Calculated properties

compound  case  theory  remark  result
wz-CoO(0001) with 5.7 bridging OH nm⁻², as a model of the native oxide on cobalt  reaction C5H7O2* + H2 → Hacac + H* at a full inhibitor layer of acetylacetone (enol) (bound by Hacac + OH* → C5H7O2* + H2O; 2.8 per nm²), surface cell area 1.40 nm², p = 10 Pa  transition-state theory on r2SCAN+rVV10  this method missed its lab check on layers' densities and losses; a higher saddle may lie on the way  log10 of net reaction events per site per second at 150 °C, disregarding competing reactions -15.2; log10 of net reaction events per site per second at 250 °C, disregarding competing reactions -10.7; log10 of net reaction events per site per second at 350 °C, disregarding competing reactions -7.8; log10 of net reaction events per site per second at 450 °C, disregarding competing reactions -5.9
a-HfO2 slab with 6.7 surface OH per nm²  reaction O-H* + Hf(NMe2)4 → O-Hf(NMe2)3* + HNMe2 (Hf(NMe2)4 = tetrakis(dimethylamido)hafnium) at a full inhibitor layer of butylamine (bound by BuNH2 + OH* → C4H10N* + H2O; 4.2 per nm²), less one molecule per cell,, surface cell area 1.19 nm², p = 10 Pa  transition-state theory on ωB97M-V//r2SCAN+rVV10  not checked against measurements; from a constrained structure, not a true saddle; one patch of a glass that a learned potential made; the separated products may be too high; the top may be a constrained point on the way into the layer; with estimated vibrations  log10 of net reaction events per site per second at 150 °C, disregarding competing reactions -4.2; log10 of net reaction events per site per second at 250 °C, disregarding competing reactions -4.9; log10 of net reaction events per site per second at 350 °C, disregarding competing reactions -5.3
a-SiO2 slab with 4.1 surface OH per nm²  reaction O-H* + Hf(MeCp)2Me(OMe) → O-Hf(MeCp)2(OMe)* + CH4 (Hf(MeCp)2Me(OMe) = methoxo(methyl)bis(methylcyclopentadienyl)hafnium) at a full inhibitor layer of bis(dimethylamino)dimethylsilane (bound by SiMe2(NMe2)2 + H* → SiC4H12N* + C2H7N; 2.1 per nm²), less one molecule per cell,, surface cell area 1.45 nm², p = 10 Pa  transition-state theory on HSE06-D3(BJ)//r2SCAN+rVV10  not checked against measurements; one patch of a glass that a learned potential made; the reference layer relaxed to a lower form; the slab has a lower form; with estimated vibrations  log10 of net reaction events per site per second at 150 °C, disregarding competing reactions -5.5; log10 of net reaction events per site per second at 250 °C, disregarding competing reactions -5.2; log10 of net reaction events per site per second at 350 °C, disregarding competing reactions -4.9
amorphous Si3N4 surface with 4.3 NH2 nm⁻² and 4.3 NH nm⁻²  reaction [C5H7O2]* + RuCp2 → C5H5* + [C5H7O2]Ru(C5H5) (RuCp2 = bis(cyclopentadienyl)ruthenium) at a full inhibitor layer of acetylacetone (enol) (bound by Hacac + NH2* → C5H7O2* + NH3; 3.4 per nm²), less one molecule per cell,, surface cell area 1.16 nm², p = 10 Pa  transition-state theory on optB88-vdW//r2SCAN+rVV10  not checked against measurements; from a constrained structure, not a true saddle; its edge-sharing tetrahedra may be unusually reactive; one patch of a glass that a learned potential made; the final products' energy is unknown; the slab has a lower form; with estimated vibrations  log10 of net reaction events per site per second at 150 °C, disregarding competing reactions -56.3; log10 of net reaction events per site per second at 250 °C, disregarding competing reactions -45.7; log10 of net reaction events per site per second at 350 °C, disregarding competing reactions -38.4